Calculated properties

HSE06 predicts that the $\mathrm{P_{Ge}}$-$\mathrm{C_{Ge}}$ complex in Ge (at the measured lattice, charge -1, C3v symmetry, local vibrational mode: the highest of 2, 2-fold degenerate) has a harmonic vibrational frequency (64-site supercell, single k-point) of 721 cm⁻¹.
PBEsol ΔSCF on r2SCAN geometries predicts that an N atom (bonded to 3 Ti at 1.93 to 2.00 Å and 1 Hf at 2.08 Å; 2.3 Å from the defect's centre; 0.7 Å outside the electrode's outer plane that the polarization points towards) at interstitial F (1.6 Å into the electrode from the electrode's outer plane that the polarization points towards) in a stack of orthorhombic Hf$_{0.5}$Zr$_{0.5}$O$_{2}$ thin film between (111)-oriented TiN electrodes, with 5.6 additional oxygen atoms per square nanometer (remark: atoms' shifts narrowly missed their lab check; one small model of the interface; the oxide has a head-to-head domain wall; includes a wider rearrangement of the stack; atoms move off their sites; the defect has rebonded away from its first site) has a N 1s core-electron binding energy (CEBE) from the Fermi level, with one-line calibration to experiment of 396.28 eV, a ΔE$_{B}$(N 1s) relative to the electrode-interior average without the defect of -0.96 eV, a N 1s core-level shift in the initial-state approximation, relative to the average for atoms inside the electrode in the absence of the defect of -1.15 eV and a screening term of ΔBE(N 1s) vs. avg. BE inside the electrode without the defect of 0.19 eV.
r2SCAN-D4//ωB97X-D3(BJ) gives the gas-phase ion-pair formation e⁻ + TiCl(NMe2)2 → TiCl(NMe2)⁻ + NMe2⁺ (rearranged) + e⁻ (remark: not checked against measurements; a ground state's spin is unsure) a thermodynamic threshold (T = 0 K) of 8.89 eV.
r2SCAN on HSE06 geometries predicts that the $\mathrm{Si_{Al}}$-$\mathrm{Si_{Al}}$ complex in θ-Al$_{2}$O$_{3}$ (charge +1, spin 1/2, on the Al site with 4 O at a mean 1.77 Å and the Al site with 4 O at a mean 1.77 Å, about Cs symmetry, nucleus: O with 3 Al at 1.75 to 1.86 Å, 3.1 Å from the atom with the most spin) (remark: this charge is never the stable one) has a C$_{Q}$(¹⁷O) of 3.19 MHz and a ∫(ρ↑ − ρ↓) dV over the atom's Voronoi cell of 0.039 electrons.
RPBE//rev-vdW-DF2 predicts that the reaction Ni2Al3(s) + Ni(EtCp)2(g) → 3 NiAl(s) + 19/2 C(s) + 9/2 CH4(g) (remark: this method missed its lab check, putting depositions too far uphill) has an electronic energy of reaction of -5.67 eV, a Δ$_{r}$G at 200 °C, p$_{i}$ = 1 bar for every gas of -7.79 eV, a Δ$_{r}$G at 300 °C, p$_{i}$ = 1 bar for every gas of -8.18 eV and a Δ$_{r}$G at 400 °C, p$_{i}$ = 1 bar for every gas of -8.54 eV.
r2SCAN gives B on C's site next to a vacancy of Si in 4H-SiC in P63mc (on the hexagonal site of Si and the quasi-cubic site of C, net spin 1 μB at charge 0 and 2 μB at charge -1, in a metastable form at charge 0) (remark: the same atoms are lower as another defect; may be a broken-symmetry spin state; such energies were too low in their lab check) a vertical PL energy, conduction band electron captured by the defect at q = 0 of 1.67 eV, a Franck-Condon photoionization energy for electron release from charge -1 of 2.13 eV, a vertical transition energy for radiative hole capture, initial charge state -1 of 0.48 eV and an E$_{opt}$ (vertical), hole photoionization to the valence band from charge 0 of 0.94 eV.
r2SCAN+rVV10//rev-vdW-DF2 gives the reaction Ru(CH3)Cp(CO)2* → Ru(CH2)Cp(CO)2* + H* on Ru(0001) precovered with 7.5 CO per nm² (simulation cell of 1.59 nm² in the surface plane) (remark: the same calculation in rev-vdW-DF2 missed its lab check on clean surfaces' barriers) a barrier height from the adsorbed reactant to the transition state of 0.37 eV, a transition-state energy relative to the gas-phase reactant of -2.60 eV and a difference in gas-referenced transition-state energy between the covered and clean surfaces (covered − clean) of 0.48 eV.
RPBE predicts that diffusion of the Al vacancy along the coincidence interface of NiAl(110) with O-terminated α-quartz SiO2(0001) (matched at 15:8 surface cells, rotated by 30°, SiO2 strained by 2.9% and 0.8%) (remark: the same calculation in r2SCAN missed its lab check; an idealized interface) has an energy of the defect at the boundary minus that of the same defect in bulk NiAl of -1.22 eV.
optB88-vdW//rev-vdW-DF2 predicts that the reaction MoH(Cp)* → MoH* + (Cp)* on Mo/Si-terminated tetragonal MoSi2(110) (remark: the same calculation in rev-vdW-DF2 missed its lab check; the saddle has no imaginary mode on a rigid slab) has a barrier height from the adsorbed reactant to the transition state of 2.64 eV.
harmonic transition-state theory on rev-vdW-DF2 gives the reaction ZrCl4* + Al* → ZrCl3* + AlCl* on Al-terminated D023-ZrAl3(110) (remark: this method missed its lab check on barriers; the saddle is only one stage's, and another may be higher; the barrier may be too low, as DFT didn't follow the whole path; DFT didn't follow the whole path) a lg(k$_{f}$/s⁻¹) at 200 °C, site-normalised, unit coverages of 1.3, a lg(k$_{f}$/s⁻¹) at 300 °C, site-normalised, unit coverages of 3.3, a lg(k$_{f}$/s⁻¹) at 400 °C, site-normalised, unit coverages of 4.7 and a common logarithm of the rate constant of the back reaction in s⁻¹ per site, at 300 °C and unit coverages of 9.4.
r2SCAN predicts that the $\mathrm{C_{N}}$-$\mathrm{Al_{Si}}$ complex in sinoite (Si$_{2}$N$_{2}$O) (q = 0, point group C1) has an average distance between the defect C atom and 2 neighboring Si atoms of 1.817 Å and a total spin magnetic moment of 0 μB.
r2SCAN-D4//ωB97X-D3(BJ) predicts that the gas-phase reaction Mo(MeCp)(CO)(NO) + Si(NH2)(OSiH3)3 → MoH(NHSi(OSiH3)3)(MeCp)(CO)(NO) (second reactant: a molecular model of an amino group on oxide; surface modeled: silicon oxynitride) (remark: not checked against measurements; the path may end in a higher isomer of the product) has a 298 K reaction enthalpy of -98.6 kJ/mol.
HSE06 gives interstitial Ga atom in the vicinity of the a-HfO$_{2}$/a-In$_{3}$GaZn$_{2}$O$_{8}$ interface (0.1 Å into the amorphous HfO2 from interface 2, bonded to 5 O at charge +3, Fermi level at the VBM of amorphous In3GaZn2O8, against α-Ga) (remark: one site in one model; includes a wider rearrangement of the stack; not converged with the cell's size; a hybrid's energy for a metal is a doubtful reference; not checked against measurements) a defect formation energy in charge state +3 of -8.27 eV.
one-shot HSE06 on r2SCAN+rVV10 orbitals and geometries gives a free-standing HfO$_{2}$ slab (parent phase: polar orthorhombic Pca21, orientation: (101), cation layers: 8) (polar axis along c, 5 H$_{2}$O adsorbed on each surface per 36 Å² cell) (remark: not checked against measurements; some molecules are loosely bound and turn easily; sensitive to the arrangement of H; the k-mesh can miss a band edge) an ionization energy (IE) of the surface toward which the polarization points of 4.40 eV.
RPBE//r2SCAN+rVV10 predicts that the etch reaction 1/2 Y2O3(s) + 3 CH3COOH(g) → Y(CH3COO)3(g) + 1.5 H2O(g) of bulk Y2O3 in Ia-3 (remark: only r2SCAN+rVV10 has a lab check's verdict) has a ΔE$_{rxn}$ per atom removed (overall reaction) of -0.22 eV.
HSE06 gives Cr adsorbed on free-standing monolayer 1T-HfS$_{2}$ (remark: such values missed their lab check) a transition level ε(+2/+1) measured from the VBM of 0.53 eV, a transition level ε(+2/+1) measured down from the CBM of 1.66 eV, a position of the +2/+1 defect transition level relative to E$_{vac}$ of -6.53 eV, a transition level ε(+1/0) measured from the VBM of 1.86 eV, a transition level ε(+1/0) measured down from the CBM of 0.33 eV and a position of the +1/0 defect transition level relative to E$_{vac}$ of -5.20 eV.